DFT results

The neutral oxygen vacancy in wollastonite (calcium metasilicate) (P-1) (O-rich) was studied in r²SCAN, where its E_form equals 5.88 eV.
The neutral sulfur vacancy in K₂Cu₂ThS₄ (potassium copper thorium sulfide) (C2/m) (S-rich) was studied in r²SCAN, where its E_form equals 3.82 eV.
Within r2SCAN+rVV10, the neutral tellurium vacancy in Al₃In₄LiAs₆Te₂ (P-4) (Te-rich) is found to have an E_form of 1.60 eV.
The neutral antimony vacancy in BiK₂SbTe₄ (R-3m) (Sb-rich) was studied in r2SCAN+rVV10, where its E_form equals 2.32 eV.
The neutral sulfur vacancy in Cd₂Ba₃As₂S₂ (R-3m) (S-rich) was studied in r2SCAN+rVV10, where its E_form equals 4.95 eV.
The neutral oxygen vacancy in Y₈AlSi₂O₂₀As (P1) (O-rich) was studied in r²SCAN, where its E_form equals 2.66 eV.
Within r2SCAN+rVV10, a neutral Te vacancy in Sr12Ca4BiAs3Te10 (Pm) (Te-rich) is found to have an E_form of 4.04 eV.
The neutral oxygen vacancy in Cd₂AlTaO₆ (cadmium aluminum tantalum oxide) (R3) (O-rich) was studied in r²SCAN, where its E_form equals 4.79 eV.
The neutral bismuth vacancy in BiAsO₃ (P2₁/c) (Bi-rich) was studied in r2SCAN+rVV10, where its E_form equals 4.40 eV.
A neutral O vacancy in Ba4ZnInNb2O12 (P4/mmm) (O-rich) was studied in r²SCAN, where its E_form equals -0.63 eV.
The neutral cadmium vacancy in K₂HgCd₂Te₄ (potassium mercury cadmium telluride) (Ibam) (Cd-rich) was studied in r²SCAN, where its E_form equals 1.49 eV.
Within r²SCAN, the neutral oxygen vacancy in WHfGa₂Sr₄O₁₂ (P4/m) (O-rich) is found to have an E_form of 5.50 eV.
Within r2SCAN+U, a neutral O vacancy in CaY2Co2Si3O12 (I41/acd) (O-rich) is found to have an E_form of 6.21 eV.
The neutral sulfur vacancy in Lu₂Sn₂S₅ (lutetium tin sulfide) (P-3m1) (S-rich) was studied in HSE06+D3, where its E_form equals 2.16 eV.
Within r2SCANh, the neutral nitrogen vacancy in Be₃TaN₃ (beryllium tantalum nitride) (P-6m2) (N-rich) is found to have an E_form of 4.55 eV.
Within r²SCAN, the neutral scandium vacancy in Sc₇LuLa₈SbAsSe₁₂S₈Br₂ (P1) (Sc-rich) is found to have an E_form of 4.94 eV.
A neutral Si vacancy in GeSi4 (I41/a) (Si-rich) was studied in r²SCAN, where its E_form equals 3.85 eV.
The neutral nitrogen vacancy in Ti₅MoN₆ (titanium molybdenum nitride) (P4/mmm) (N-rich) was studied in r²SCAN, where its E_form equals -0.48 eV.
Within r²SCAN, the neutral nitrogen vacancy in MnTi₃N₄ (manganese titanium nitride) (P4/mmm) (N-rich) is found to have an E_form of 1.64 eV.
The neutral oxygen vacancy in Ca₂NiIrO₆ (calcium nickel iridium oxide) (P2₁/c) (O-rich) was studied in r2SCAN+U, where its E_form equals 3.39 eV.
Within r2SCAN+rVV10, the neutral oxygen vacancy in lithium orthovanadate (Li₃VO₄) (I-42m) (O-rich) is found to have an E_form of 5.81 eV.
The neutral strontium vacancy in Sr₁₅GeO₁₆ (R3m) (Sr-rich) was studied in r²SCAN, where its E_form equals 3.18 eV.
Within r²SCAN, the neutral aluminum vacancy in MgAl₃₀O₄₅ (magnesium aluminum oxide) (R3) (Al-rich) is found to have an E_form of 3.03 eV.
The neutral oxygen vacancy in Ti₂SnO₆ (titanium tin oxide) (P4₂/mnm) (O-rich) was studied in r²SCAN, where its E_form equals 4.12 eV.
The neutral oxygen vacancy in titanium pyroarsenate (TiAs₂O₇) (C2) (O-rich) was studied in HSE, where its E_form equals 1.86 eV.
Within r²SCAN, the neutral oxygen vacancy in CuScO₃ (copper scandium oxide) (Pnma) (O-rich) is found to have an E_form of 1.50 eV.
Within r²SCAN, a neutral Ni vacancy in Ni2Ga3 (P3m1) (Ni-rich) is found to have an E_form of 0.14 eV.
Within r²SCAN, a neutral O vacancy in Ba3SrHf4O12 (Im-3m) (O-rich) is found to have an E_form of 7.09 eV.
Within r2SCAN+rVV10, the neutral selenium vacancy in CdLuAsSe (P6₃mc) (Se-rich) is found to have an E_form of 3.81 eV.
A neutral N vacancy in YAl4N5 (P63mc) (N-rich) was studied in r²SCAN, where its E_form equals 3.60 eV.
The neutral mercury vacancy in ordered Mg₀.₅Hg₀.₅Te (F-43m) (Hg-rich) was studied in r2SCAN+rVV10, where its E_form equals 1.82 eV.
The neutral silver vacancy in Na₄CuAgAs₂ (sodium copper silver arsenide) (C2/m) (Ag-rich) was studied in r2SCAN+rVV10, where its E_form equals 1.21 eV.